{"formula": "Pd3Se2", "sg": "#155", "case": "(10-11) facet, sites: 1", "xc": "RPA, on RPBE's structures", "E_ads(C) from the RPA [eV]": 3.12}